First-principles data

Q: What does RPBE give for Cr at the coincidence interface of Cu(111) with Si-terminated 3C-SiC(111) (one solute atom per 0.72 nm², matched at 13:9 surface cells, rotated by 13.9°, SiC strained by -1.4% and -1.4%) (remark: the same calculation in r2SCAN missed its lab check; an idealized interface, with no sites tried inside the SiC; the conductor would break within itself first)?
A: The free-surface minus interface segregation energy per solute atom (Rice-Wang, negative = embrittling), with the solute on the Cu fracture surface is 0.57 eV.

Q: What does r²SCAN+rVV10 give for W impurity at the coincidence-matched Rh(111)/bilayer-graphene heterointerface (one solute atom per 0.81 nm², matched at 13:16 surface cells, rotated by 13.9°, graphene strained by -1.6% and -1.6%) (remark: the same calculation in r2SCAN missed its lab check; an idealized interface, with no sites tried inside the graphene; the host has moments that may be an artifact)?
A: The free-surface minus interface segregation energy per solute atom (Rice-Wang, negative = embrittling), with the solute on the Rh fracture surface is 0.04 eV and the solute-induced change in work of separation, with the solute on the Rh side after fracture is 0.01 J m-2.

Task: estimate the DFT (PBEsol) result for silicon at the coincidence-lattice interface between the (111) face of Rh and the (0001) face of Ti (one solute atom per 1.00 nm², matched at 16:13 surface cells, rotated by 13.9°, Ti strained by 1.6% and 1.6%) (remark: the same calculation in r2SCAN missed its lab check; an idealized interface, with no sites tried inside the Ti; a lower structure may exist; the conductor would break within itself first).
Answer: free-surface minus interface segregation energy per solute atom (Rice-Wang, negative = embrittling), with the solute on the Ti fracture surface 1.03 eV

Task: estimate the r2SCAN meta-GGA result for Co at the Σ3 (112)[1-10] symmetric tilt grain boundary in fcc Rh (one solute atom per 0.71 nm²) (remark: only its sign was checked against measurements).
Answer: Δ(2γ_int) per solute atom in the Rice-Wang model, solute at its most stable site on either fracture surface (negative = embrittling) -0.16 eV and change in ideal work of separation per area, solute in its most stable free-surface site on either side -0.04 J m-2

Q: What does r2SCAN meta-GGA give for TiSi2 (Strukturbericht C54), (101) twin boundary, P on Si site (one solute atom per 0.80 nm², with a the shortest axis and c the longest) (remark: not checked against measurements; the host has moments that may be an artifact)?
A: The Δ(2γ_int) per solute atom in the Rice-Wang model, solute at its most stable site on either fracture surface (negative = embrittling) is -0.72 eV, the change in ideal work of separation per area, solute in its most stable free-surface site on either side is -0.14 J m-2 and the energy to transfer the solute from a substitutional site in bulk TiSi2 to its most stable site on either fracture surface is -0.62 eV.

Task: estimate the r2SCAN meta-GGA result for Pd at the fcc Cu Σ9 (114)[1-10] symmetric tilt GB (one solute atom per 1.08 nm²) (remark: only its sign was checked against measurements).
Answer: Δ(2γ_int) per solute atom in the Rice-Wang model, solute at its most stable site on either fracture surface (negative = embrittling) 0.07 eV and change in ideal work of separation per area, solute in its most stable free-surface site on either side 0.01 J m-2

Task: estimate the r²SCAN+rVV10 result for W impurity at the coincidence-matched Ir(111)/bilayer-graphene heterointerface (one solute atom per 0.83 nm², matched at 13:16 surface cells, rotated by 13.9°, graphene strained by -0.5% and -0.5%) (remark: the same calculation in r2SCAN missed its lab check; an idealized interface, with no sites tried inside the graphene).
Answer: free-surface minus interface segregation energy per solute atom (Rice-Wang, negative = embrittling), with the solute on the Ir fracture surface 0.00 eV and solute-induced change in work of separation, with the solute on the Ir side after fracture 0.00 J m-2

Q: What does RPBE give for Mn substituting for W at the coincidence interface of tetragonal WSi2(110) with Si-terminated 3C-SiC(111) (one solute atom per 0.71 nm², matched at 4:9 surface cells, rotated by 0.2°, SiC strained by -1.7% and -2.5%) (remark: the same calculation in r2SCAN missed its lab check; an idealized interface, with no sites tried inside the SiC)?
A: The solute-induced change in the work of separation per solute atom in the Rice-Wang model, solute on the WSi2 side after fracture (negative = embrittling) is -0.10 eV.

Q: What does RPBE give for Ga at the Σ5 (001) twist grain boundary in bcc Mo (one solute atom per 0.99 nm²) (remark: only its sign in r2SCAN was checked against measurements)?
A: The Δ(2γ_int) per solute atom in the Rice-Wang model, solute at its most stable site on either fracture surface (negative = embrittling) is -1.05 eV.

Task: estimate the DFT (PBEsol) result for Ni replacing Ti at the coherent interface between C54-TiSi2(001) and O-terminated α-quartz SiO2(0001) (one solute atom per 0.59 nm², matched at 1:1 surface cells, rotated by 0.1°, SiO2 strained by -2.9% and -3.4%, with a the shortest axis and c the longest) (remark: the same calculation in r2SCAN missed its lab check; an idealized interface, with no sites tried inside the SiO2; the conductor would break within itself first; the fracture surfaces are metastable; the bare oxygen-rich face may have a lower form).
Answer: solute-induced change in the work of separation per solute atom in the Rice-Wang model, solute on the TiSi2 side after fracture (negative = embrittling) -1.49 eV

Q: What does r2SCAN meta-GGA give for Ag at the Ir/TiN coincidence phase boundary with (111) planes facing each other and Ti-terminated TiN (one solute atom per 1.02 nm², matched at 16:13 surface cells, rotated by 13.9°, TiN strained by 0.8% and 0.8%) (remark: this method missed its lab check; an idealized interface, with no sites tried inside the TiN; the conductor would break within itself first)?
A: The solute-induced change in the work of separation per solute atom in the Rice-Wang model, solute on the TiN side after fracture (negative = embrittling) is -1.29 eV and the change in interfacial work of separation ΔW_sep per area, solute on the TiN side after fracture is -0.20 J m-2.

Task: estimate the DFT (PBEsol) result for Ta at the Ir/β-Si3N4 coincidence phase boundary, (111) plane of Ir against (0001) plane of β-Si3N4 (one solute atom per 1.60 nm², matched at 25:3 surface cells, rotated by 30°, Si3N4 strained by 3.2% and 3.2%) (remark: the same calculation in r2SCAN missed its lab check; an idealized interface, with no sites tried inside the Si3N4; the fracture surfaces are metastable).
Answer: free-surface minus interface segregation energy per solute atom (Rice-Wang, negative = embrittling), with the solute on the Ir fracture surface 0.40 eV

Q: What does RPBE give for Pd segregated at the Σ5 (310)[001] symmetric tilt grain boundary in fcc Ir (one solute atom per 0.94 nm²) (remark: only its sign in r2SCAN was checked against measurements)?
A: The Δ(2γ_int) per solute atom in the Rice-Wang model, solute in the as-cleaved position (negative = embrittling) is -0.25 eV.

Q: What does RPBE give for Mg substituting for W at the (211) twin boundary in C11b WSi2 (one solute atom per 0.85 nm²) (remark: not checked against measurements)?
A: The Δ(2γ_int) per solute atom in the Rice-Wang model, solute in the as-cleaved position (negative = embrittling) is -1.88 eV.

Q: What does r2SCAN meta-GGA give for W substituting for Al at the coincidence interface of Al-terminated θ-CuAl2(001) with Ti(0001) (one solute atom per 1.08 nm², matched at 3:15 surface cells, rotated by 15°, Ti strained by 0.1% and -3.6%) (remark: this method missed its lab check; an idealized interface, with no sites tried inside the Ti; the partner has distorted; the host has moments that may be an artifact; the interface was relaxed in a higher electronic state; the conductor would break within itself first; the fracture surfaces are metastable)?
A: The free-surface minus interface segregation energy per solute atom (Rice-Wang, negative = embrittling), with the solute on the Ti fracture surface is 2.38 eV and the solute-induced change in work of separation, with the solute on the Ti side after fracture is 0.35 J m-2.

Task: estimate the DFT (PBEsol) result for manganese substituting for aluminum at the coincidence interface of NiAl(110) with N-terminated wurtzite-type AlN(000-1) (one solute atom per 0.93 nm², matched at 8:11 surface cells, rotated by 12.4°, AlN strained by 3.7% and -2.7%) (remark: the same calculation in r2SCAN missed its lab check; an idealized interface, with no sites tried inside the AlN; the conductor would break within itself first; includes a transfer of charge that parted faces wouldn't have).
Answer: solute-induced change in the work of separation per solute atom in the Rice-Wang model, solute on the AlN side after fracture (negative = embrittling) -0.83 eV